Relaxed structures from a DFT study of Sc on Ga's site at the threading edge (a-type) dislocation in GaN (P63mc)

They can include metastable forms and reference structures, such as a clean host or a free molecule. Learned potentials proposed many of the starting structures, and made any amorphous part.

The defect in the dipole's cell (Ga339N340Sc, charge -2), relaxed in r2SCAN:
680
Lattice="27.1054 0 -0.0001 1.511 27.6512 -0.0001 0 0 10.3674" pbc="T T T"
Ga 19.521 1.538 0.001
Ga 16.187 1.606 0.003
Ga 22.862 1.598 0.003
Ga 12.816 1.773 0.004
Ga 26.251 1.76 0.004
Ga 2.558 1.946 0.005
Ga 9.423 1.956 0.005
Ga 5.995 2.132 0.002
Ga 17.884 4.286 0.002
Ga 21.161 4.274 0.002
Ga 14.595 4.383 0.001
Ga 24.463 4.353 0.001
Ga 0.71 4.514 -0.001
Ga 11.263 4.548 0
Ga 4.122 4.741 0.006
Ga 7.866 4.758 0.007
Ga 19.523 7.012 0.001
Ga 22.717 7.036 0.001
Ga 16.338 7.073 0.001
Ga 25.907 7.148 0
Ga 13.169 7.208 0.001
Ga 1.945 7.354 0.002
Ga 10.044 7.402 0.003
Ga 17.977 9.81 0.002
Ga 21.073 9.778 0
Ga 14.911 9.939 0.004
Ga 24.161 9.855 0.002
Ga 27.194 10.042 0.004
Ga 11.897 10.129 0.006
Ga 3.011 10.375 0.001
Ga 8.969 10.415 0.003
Ga 16.492 12.684 -0.001
Ga 13.502 12.893 0.002
Ga 1.443 13.055 0.001
Ga 10.528 13.121 0.005
Ga 4.452 13.263 0.005
Ga 7.515 13.284 0.006
Ga 12.076 15.859 0.004
Ga 2.899 15.97 0.004
Ga 9.045 16.011 0.008
Ga 5.97 16.052 0.007
Ga 13.674 18.604 0.001
Ga 1.295 18.683 0.001
Ga 10.61 18.745 0.007
Ga 4.39 18.794 0.007
Ga 7.506 18.814 0.008
Ga 15.403 21.31 0.007
Ga 26.67 21.359 0.006
Ga 2.723 21.499 0.005
Ga 9.097 21.548 0.007
Ga 12.268 21.457 0.005
Ga 5.91 21.564 0.006
Ga 14.092 24.099 0.003
Ga 27.999 24.125 0.003
Ga 10.786 24.241 0.004
Ga 4.218 24.258 0.004
Ga 7.505 24.297 0.005
Ga 19.34 26.476 0.002
Ga 22.726 26.479 0.002
Ga 15.926 26.667 0.004
Ga 26.155 26.673 0.004
Ga 2.456 26.859 0.005
Ga 12.54 26.853 0.005
Ga 5.839 27.007 0.004
Ga 9.171 27.005 0.004
N 17.977 9.813 1.947
N 21.077 9.778 1.945
N 24.169 9.857 1.946
N 27.212 10.05 1.947
N 3.036 10.374 1.93
N 8.943 10.416 1.932
N 5.989 10.649 1.908
N 19.525 12.56 1.93
N 22.573 12.582 1.93
N 16.5 12.697 1.941
N 25.585 12.769 1.939
N 13.506 12.909 1.947
N 1.438 13.062 1.94
N 10.531 13.131 1.944
N 4.44 13.29 1.936
N 7.527 13.311 1.937
N 21.037 15.294 1.894
N 18.039 15.421 1.924
N 24.029 15.465 1.923
N 15.075 15.678 1.94
N 26.981 15.777 1.937
N 12.081 15.875 1.947
N 2.892 15.986 1.943
N 9.056 16.028 1.947
N 5.972 16.065 1.947
N 19.568 18.101 1.881
N 22.491 18.121 1.879
N 16.673 18.436 1.921
N 25.383 18.495 1.919
N 13.666 18.62 1.945
N 1.303 18.695 1.943
N 18.515 21.156 1.932
N 23.538 21.181 1.931
N 19.521 1.522 1.968
N 16.19 1.585 1.97
N 22.86 1.572 1.97
N 26.257 1.734 1.969
N 12.812 1.752 1.97
N 2.565 1.922 1.972
N 9.417 1.936 1.972
N 5.995 2.1 1.979
N 17.883 4.274 1.965
N 21.164 4.26 1.964
N 24.472 4.335 1.965
N 14.587 4.37 1.967
N 0.732 4.5 1.968
N 11.242 4.539 1.97
N 4.169 4.714 1.978
N 7.818 4.733 1.979
N 19.524 7.006 1.957
N 22.732 7.029 1.957
N 16.324 7.071 1.959
N 25.953 7.144 1.959
N 13.122 7.21 1.961
N 2.093 7.361 1.958
N 9.893 7.413 1.96
N 5.212 7.798 1.959
N 6.781 7.808 1.96
N 14.906 9.949 1.951
N 11.878 10.141 1.951
N 4.393 18.801 1.951
N 7.51 18.821 1.953
N 10.612 18.757 1.951
N 15.429 21.31 1.961
N 26.641 21.354 1.96
N 2.714 21.494 1.958
N 9.101 21.546 1.959
N 12.279 21.457 1.958
N 5.909 21.559 1.959
N 21.031 23.624 1.99
N 17.467 23.89 1.969
N 24.605 23.907 1.968
N 14.1 24.077 1.964
N 27.992 24.098 1.964
N 4.216 24.239 1.964
N 10.79 24.225 1.965
N 7.506 24.282 1.965
N 19.344 26.45 1.976
N 22.721 26.45 1.976
N 15.922 26.644 1.969
N 26.159 26.646 1.968
N 2.458 26.829 1.968
N 12.54 26.828 1.968
N 5.836 26.983 1.971
N 9.174 26.983 1.971
Ga 19.907 19.949 2.383
Ga 22.15 19.968 2.384
Ga 21.037 17.107 2.538
Ga 17.85 0.655 2.595
Ga 21.193 0.655 2.595
Ga 14.468 0.825 2.597
Ga 24.59 0.824 2.597
Ga 0.893 1.009 2.599
Ga 11.081 1.011 2.599
Ga 4.31 1.182 2.596
Ga 7.678 1.183 2.596
Ga 16.219 3.43 2.596
Ga 19.521 3.369 2.596
Ga 22.829 3.416 2.596
Ga 12.882 3.589 2.598
Ga 26.185 3.568 2.597
Ga 2.483 3.759 2.602
Ga 9.499 3.775 2.602
Ga 5.995 3.975 2.603
Ga 17.91 6.118 2.596
Ga 21.134 6.103 2.596
Ga 14.689 6.214 2.597
Ga 24.371 6.176 2.596
Ga 0.526 6.336 2.596
Ga 11.451 6.378 2.597
Ga 3.817 6.536 2.598
Ga 8.177 6.557 2.6
Ga 19.521 8.849 2.595
Ga 16.405 8.915 2.598
Ga 22.648 8.871 2.595
Ga 25.754 8.983 2.599
Ga 13.326 9.055 2.601
Ga 1.699 9.188 2.602
Ga 10.293 9.246 2.603
Ga 4.61 9.555 2.597
Ga 7.378 9.57 2.598
Ga 21.057 11.616 2.588
Ga 17.982 11.653 2.592
Ga 24.127 11.696 2.592
Ga 14.947 11.797 2.597
Ga 27.15 11.897 2.595
Ga 11.948 11.996 2.598
Ga 3.006 12.197 2.597
Ga 8.974 12.239 2.599
Ga 5.988 12.406 2.599
Ga 19.516 14.39 2.576
Ga 22.57 14.412 2.576
Ga 16.5 14.54 2.588
Ga 25.581 14.61 2.588
Ga 13.525 14.764 2.593
Ga 1.437 14.899 2.593
Ga 10.529 14.966 2.598
Ga 4.447 15.096 2.6
Ga 7.507 15.117 2.601
Ga 18.057 17.258 2.561
Ga 24.013 17.302 2.561
Ga 15.126 17.532 2.583
Ga 26.94 17.621 2.583
Ga 12.108 17.715 2.596
Ga 2.867 17.811 2.596
Ga 5.954 17.887 2.599
Ga 9.049 17.852 2.6
Ga 16.936 20.256 2.585
Ga 25.127 20.309 2.585
Ga 1.153 20.518 2.597
Ga 13.821 20.451 2.596
Ga 4.324 20.628 2.597
Ga 7.503 20.65 2.598
Ga 10.673 20.587 2.597
Ga 19.125 22.892 2.585
Ga 22.941 22.913 2.586
Ga 15.73 23.119 2.588
Ga 26.35 23.158 2.588
Ga 2.582 23.318 2.593
Ga 12.413 23.284 2.593
Ga 5.87 23.391 2.595
Ga 9.137 23.378 2.595
Ga 21.032 25.505 2.592
Ga 17.585 25.71 2.592
Ga 24.487 25.724 2.592
Ga 14.192 25.902 2.596
Ga 27.899 25.92 2.596
Ga 4.175 26.073 2.596
Ga 7.505 26.122 2.595
Ga 10.829 26.062 2.596
N 17.913 6.122 4.55
N 21.128 6.109 4.549
N 14.711 6.214 4.55
N 24.348 6.181 4.548
N 0.447 6.326 4.546
N 11.534 6.365 4.548
N 3.561 6.494 4.527
N 8.438 6.514 4.529
N 19.517 8.84 4.54
N 16.405 8.902 4.542
N 22.643 8.861 4.539
N 13.342 9.039 4.543
N 25.74 8.969 4.539
N 1.662 9.167 4.537
N 10.333 9.222 4.54
N 4.539 9.538 4.509
N 7.454 9.555 4.51
N 17.969 11.63 4.531
N 21.056 11.594 4.528
N 24.139 11.673 4.53
N 14.938 11.778 4.538
N 27.158 11.879 4.535
N 11.941 11.973 4.541
N 3.005 12.189 4.529
N 8.979 12.231 4.531
N 5.99 12.368 4.519
N 19.501 14.351 4.509
N 22.588 14.373 4.509
N 16.49 14.523 4.526
N 25.593 14.595 4.525
N 13.512 14.74 4.538
N 1.449 14.884 4.532
N 10.52 14.952 4.539
N 4.456 15.077 4.534
N 7.5 15.098 4.535
N 21.039 17.016 4.456
N 18.075 17.246 4.492
N 23.999 17.292 4.491
N 15.134 17.511 4.531
N 26.934 17.606 4.528
N 12.108 17.701 4.542
N 2.867 17.8 4.539
N 9.044 17.842 4.544
N 5.953 17.879 4.542
N 20.243 19.865 4.46
N 21.819 19.878 4.46
N 17.095 20.243 4.535
N 24.972 20.299 4.534
N 28.209 20.517 4.55
N 17.844 0.691 4.563
N 21.198 0.692 4.563
N 14.466 0.853 4.561
N 24.59 0.856 4.56
N 0.892 1.039 4.562
N 11.08 1.036 4.563
N 4.315 1.215 4.567
N 7.673 1.214 4.567
N 19.52 3.389 4.558
N 22.829 3.439 4.557
N 16.218 3.45 4.558
N 12.888 3.605 4.559
N 26.178 3.589 4.558
N 2.471 3.773 4.566
N 9.512 3.786 4.567
N 5.996 4.035 4.579
N 13.873 20.446 4.551
N 4.309 20.631 4.55
N 10.686 20.586 4.551
N 7.502 20.652 4.551
N 19.192 22.94 4.563
N 22.876 22.963 4.562
N 15.754 23.132 4.554
N 26.326 23.175 4.553
N 2.574 23.335 4.555
N 12.419 23.297 4.556
N 5.868 23.404 4.555
N 9.137 23.39 4.556
N 21.032 25.569 4.58
N 17.592 25.74 4.56
N 24.481 25.758 4.559
N 14.194 25.926 4.56
N 27.897 25.948 4.559
N 4.178 26.1 4.561
N 7.505 26.142 4.56
N 10.825 26.086 4.561
Ga 4.884 7.716 5.094
Ga 7.111 7.731 5.095
Ga 19.654 18.111 5.144
Ga 22.409 18.131 5.146
Ga 19.521 1.54 5.187
Ga 16.19 1.604 5.187
Ga 22.859 1.595 5.187
Ga 12.819 1.769 5.188
Ga 26.248 1.756 5.188
Ga 2.556 1.942 5.188
Ga 9.426 1.951 5.188
Ga 5.995 2.129 5.186
Ga 17.884 4.286 5.186
Ga 21.161 4.275 5.186
Ga 14.595 4.382 5.185
Ga 24.463 4.353 5.185
Ga 0.709 4.513 5.183
Ga 11.265 4.546 5.183
Ga 4.121 4.74 5.19
Ga 7.867 4.757 5.191
Ga 19.523 7.013 5.185
Ga 22.717 7.037 5.184
Ga 16.337 7.074 5.185
Ga 25.907 7.149 5.184
Ga 13.17 7.209 5.184
Ga 1.944 7.355 5.185
Ga 10.044 7.402 5.186
Ga 17.976 9.812 5.186
Ga 21.073 9.78 5.184
Ga 14.914 9.945 5.187
Ga 24.162 9.857 5.186
Ga 27.191 10.048 5.188
Ga 11.898 10.131 5.19
Ga 3.011 10.376 5.185
Ga 8.97 10.416 5.186
Ga 5.99 10.575 5.175
Ga 19.521 12.556 5.18
Ga 22.577 12.579 5.18
Ga 16.5 12.699 5.183
Ga 25.584 12.772 5.182
Ga 13.504 12.897 5.186
Ga 1.441 13.059 5.186
Ga 10.529 13.123 5.189
Ga 4.45 13.265 5.189
Ga 7.515 13.285 5.19
Ga 21.038 15.278 5.17
Ga 18.057 15.436 5.171
Ga 24.014 15.482 5.171
Ga 15.081 15.666 5.182
Ga 26.978 15.77 5.181
Ga 12.081 15.861 5.189
Ga 2.894 15.972 5.189
Ga 9.047 16.012 5.192
Ga 5.969 16.053 5.191
Ga 16.733 18.413 5.183
Ga 25.327 18.476 5.184
Ga 13.697 18.601 5.189
Ga 1.274 18.681 5.189
Ga 10.62 18.745 5.192
Ga 4.38 18.794 5.191
Ga 7.506 18.814 5.192
Ga 18.854 21.084 5.167
Ga 23.207 21.111 5.166
Ga 15.559 21.281 5.18
Ga 26.516 21.33 5.18
Ga 12.324 21.448 5.187
Ga 2.669 21.49 5.187
Ga 9.112 21.544 5.189
Ga 5.897 21.56 5.189
Ga 21.032 23.675 5.214
Ga 17.51 23.883 5.182
Ga 24.562 23.904 5.182
Ga 14.129 24.077 5.185
Ga 27.963 24.103 5.185
Ga 4.205 24.249 5.187
Ga 10.8 24.232 5.187
Ga 7.506 24.291 5.188
Ga 19.343 26.476 5.186
Ga 22.723 26.479 5.186
Ga 15.936 26.657 5.188
Ga 26.145 26.663 5.188
Ga 2.448 26.848 5.188
Ga 12.548 26.843 5.188
Ga 5.837 27.002 5.187
Ga 9.173 26.999 5.188
N 19.572 18.11 7.04
N 22.487 18.129 7.042
N 17.883 4.274 7.148
N 21.164 4.261 7.148
N 24.472 4.336 7.149
N 14.587 4.371 7.15
N 19.524 7.007 7.14
N 22.732 7.029 7.141
N 16.324 7.071 7.142
N 25.954 7.144 7.142
N 13.122 7.21 7.145
N 2.093 7.361 7.141
N 9.893 7.413 7.143
N 5.212 7.798 7.142
N 6.78 7.808 7.143
N 17.977 9.814 7.131
N 21.077 9.779 7.128
N 14.906 9.949 7.134
N 24.169 9.858 7.129
N 11.878 10.141 7.135
N 27.211 10.051 7.13
N 3.036 10.374 7.114
N 8.943 10.416 7.115
N 5.989 10.649 7.092
N 19.525 12.561 7.115
N 22.573 12.583 7.114
N 16.5 12.699 7.122
N 25.584 12.771 7.12
N 13.506 12.91 7.131
N 1.439 13.063 7.123
N 10.531 13.131 7.128
N 4.44 13.29 7.119
N 7.527 13.311 7.121
N 21.037 15.297 7.089
N 18.041 15.426 7.1
N 24.027 15.471 7.099
N 15.075 15.678 7.124
N 26.982 15.778 7.121
N 12.082 15.875 7.13
N 2.892 15.986 7.126
N 9.056 16.028 7.131
N 5.972 16.065 7.13
N 16.677 18.433 7.115
N 25.38 18.492 7.114
N 13.669 18.618 7.129
N 1.3 18.693 7.127
N 4.392 18.801 7.134
N 7.51 18.821 7.136
N 10.613 18.756 7.134
N 18.551 21.135 7.065
N 23.503 21.16 7.064
N 15.446 21.305 7.119
N 26.625 21.349 7.118
N 2.708 21.492 7.134
N 9.103 21.545 7.14
N 12.285 21.456 7.135
N 5.908 21.559 7.139
N 17.454 23.892 7.14
N 24.618 23.91 7.139
N 14.099 24.076 7.143
N 27.994 24.096 7.143
N 4.216 24.238 7.146
N 10.79 24.224 7.147
N 7.506 24.282 7.148
N 19.521 1.522 7.153
N 16.189 1.586 7.153
N 22.861 1.574 7.153
N 26.257 1.734 7.152
N 12.812 1.752 7.153
N 2.565 1.922 7.155
N 9.417 1.935 7.156
N 5.995 2.1 7.162
N 0.732 4.5 7.152
N 11.241 4.539 7.153
N 4.169 4.714 7.161
N 7.817 4.733 7.162
N 21.032 23.624 7.221
N 19.338 26.454 7.157
N 22.727 26.455 7.157
N 15.922 26.644 7.152
N 26.16 26.646 7.151
N 2.458 26.829 7.15
N 12.54 26.828 7.151
N 5.836 26.983 7.154
N 9.174 26.982 7.154
Ga 21.036 17.122 7.729
Ga 17.847 0.658 7.781
Ga 21.196 0.658 7.781
Ga 14.467 0.826 7.781
Ga 24.591 0.825 7.78
Ga 0.893 1.009 7.782
Ga 11.08 1.011 7.782
Ga 4.31 1.182 7.779
Ga 7.678 1.183 7.779
Ga 16.218 3.432 7.78
Ga 19.521 3.369 7.78
Ga 22.83 3.417 7.78
Ga 12.882 3.59 7.781
Ga 26.185 3.569 7.781
Ga 2.483 3.759 7.786
Ga 9.499 3.775 7.786
Ga 5.995 3.975 7.786
Ga 17.911 6.118 7.78
Ga 21.134 6.104 7.779
Ga 14.689 6.215 7.78
Ga 24.371 6.177 7.779
Ga 0.526 6.336 7.78
Ga 11.451 6.379 7.78
Ga 3.816 6.536 7.782
Ga 8.176 6.557 7.784
Ga 19.521 8.85 7.779
Ga 16.405 8.916 7.781
Ga 22.648 8.871 7.779
Ga 25.754 8.983 7.782
Ga 13.326 9.056 7.784
Ga 1.698 9.188 7.785
Ga 10.293 9.246 7.787
Ga 4.61 9.555 7.781
Ga 7.378 9.57 7.781
Ga 21.057 11.617 7.772
Ga 17.982 11.654 7.776
Ga 24.128 11.697 7.775
Ga 14.948 11.798 7.779
Ga 27.149 11.898 7.778
Ga 11.948 11.996 7.781
Ga 3.006 12.197 7.781
Ga 8.974 12.239 7.783
Ga 5.988 12.406 7.783
Ga 19.512 14.393 7.763
Ga 22.573 14.415 7.762
Ga 16.503 14.543 7.771
Ga 25.577 14.613 7.77
Ga 13.525 14.763 7.778
Ga 1.437 14.898 7.778
Ga 10.529 14.966 7.782
Ga 4.447 15.096 7.784
Ga 7.507 15.117 7.785
Ga 18.073 17.264 7.766
Ga 23.997 17.308 7.767
Ga 15.128 17.53 7.777
Ga 26.939 17.619 7.777
Ga 12.109 17.715 7.781
Ga 2.866 17.811 7.781
Ga 5.954 17.887 7.783
Ga 9.049 17.853 7.783
Ga 19.894 19.936 7.784
Ga 22.164 19.957 7.783
Ga 16.951 20.258 7.775
Ga 25.112 20.311 7.774
Ga 1.145 20.519 7.77
Ga 13.829 20.453 7.77
Ga 4.322 20.629 7.776
Ga 10.675 20.588 7.776
Ga 7.503 20.65 7.778
Ga 19.053 22.861 7.777
Ga 23.01 22.885 7.775
Ga 15.717 23.113 7.769
Ga 26.363 23.152 7.769
Ga 2.584 23.316 7.774
Ga 12.41 23.283 7.774
Ga 5.871 23.39 7.777
Ga 9.136 23.377 7.777
Ga 21.032 25.535 7.776
Ga 17.582 25.71 7.779
Ga 24.491 25.724 7.779
Ga 14.191 25.901 7.777
Ga 27.901 25.919 7.777
Ga 4.175 26.073 7.778
Ga 7.505 26.121 7.778
Ga 10.829 26.061 7.778
N 21.037 17.052 9.648
N 19.579 19.791 9.619
N 22.484 19.82 9.619
N 17.839 0.695 9.749
N 21.204 0.696 9.748
N 14.462 0.861 9.744
N 24.595 0.864 9.743
N 0.896 1.047 9.745
N 11.076 1.044 9.746
N 19.52 3.388 9.742
N 22.83 3.442 9.741
N 16.217 3.452 9.742
N 12.887 3.608 9.742
N 26.179 3.592 9.741
N 2.472 3.776 9.749
N 17.914 6.121 9.733
N 21.128 6.108 9.733
N 14.711 6.215 9.733
N 24.348 6.181 9.732
N 0.447 6.327 9.729
N 11.533 6.366 9.731
N 3.562 6.494 9.711
N 8.438 6.514 9.712
N 19.517 8.838 9.723
N 16.405 8.901 9.725
N 22.642 8.859 9.723
N 13.339 9.035 9.726
N 25.74 8.967 9.722
N 1.664 9.164 9.72
N 10.332 9.221 9.723
N 4.54 9.537 9.693
N 7.454 9.554 9.694
N 17.97 11.627 9.715
N 21.056 11.591 9.711
N 24.138 11.67 9.714
N 14.931 11.767 9.72
N 27.165 11.868 9.718
N 11.939 11.97 9.725
N 3.007 12.186 9.712
N 8.978 12.229 9.715
N 5.991 12.367 9.703
N 19.501 14.35 9.695
N 22.587 14.371 9.694
N 16.47 14.496 9.708
N 25.613 14.568 9.707
N 13.503 14.733 9.722
N 1.457 14.877 9.716
N 10.515 14.948 9.722
N 4.46 15.074 9.717
N 7.5 15.095 9.719
N 18.014 17.18 9.686
N 24.056 17.227 9.686
N 15.098 17.498 9.717
N 26.968 17.593 9.715
N 12.089 17.696 9.726
N 2.884 17.795 9.723
N 9.039 17.838 9.726
N 5.957 17.876 9.725
N 16.813 20.26 9.713
N 25.252 20.319 9.711
N 13.771 20.448 9.725
N 1.203 20.519 9.723
N 4.341 20.63 9.73
N 10.652 20.585 9.731
N 7.501 20.651 9.732
N 18.992 22.899 9.728
N 23.076 22.928 9.726
N 15.681 23.152 9.739
N 26.399 23.197 9.737
N 2.6 23.343 9.738
N 12.393 23.305 9.739
N 5.875 23.408 9.738
N 9.13 23.393 9.739
N 21.033 25.602 9.749
N 17.574 25.751 9.746
N 24.499 25.77 9.745
N 14.18 25.942 9.742
N 27.911 25.965 9.741
N 4.184 26.108 9.744
N 7.505 26.147 9.743
N 10.819 26.093 9.744
N 4.316 1.22 9.75
N 7.672 1.218 9.75
N 9.51 3.789 9.75
N 5.996 4.037 9.762
Ga 4.885 7.716 10.277
Ga 7.111 7.731 10.279
Ga 21.038 15.3 10.337
Ga 19.592 18.117 10.317
Ga 22.464 18.144 10.316
Ga 16.703 18.418 10.338
Ga 25.353 18.482 10.338
Ga 18.537 21.07 10.34
Ga 23.524 21.102 10.339
Sc 21.032 23.525 10.252
Ga 5.99 10.574 10.359
Ga 19.522 12.556 10.362
Ga 22.575 12.579 10.362
Ga 25.592 12.757 10.366
Ga 18.034 15.406 10.356
Ga 24.036 15.453 10.357
Ga 15.074 15.66 10.361
Ga 26.984 15.764 10.361
Ga 17.439 23.891 10.364
Ga 24.634 23.914 10.364
